With rev-vdW-DF2, we obtain for the F adatom on Cu(110) (1.8 × 10¹⁴ F atoms/cm², lowest-energy position) (remark: has an imaginary mode, so a lower structure may lie near) a maximum atomic displacement d_max in the host of 0.12 Å and a lattice distortion energy of the host of 0.07 eV.
Calculations on subsurface interstitial O under the stepped Rh(211) surface (1.4 O atoms/nm², most stable site 2.15 to 4.3 Å deep) with rev-vdW-DF2 yield a maximum atomic displacement d_max in the host of 0.32 Å and a lattice distortion energy of the host of 1.73 eV.
With rev-vdW-DF2, we obtain for the transition state for B penetration into the Ir(100) surface (1.7 B atoms per nm², between the lowest-energy site up to 2.15 Å below the surface and the lowest-energy site 2.15–4.3 Å below it) (remark: the real surface reconstructs, unlike this one; the saddle leads to a state with a displaced host atom) a maximum atomic displacement d_max in the host of 1.84 Å and a lattice distortion energy of the host of 4.42 eV.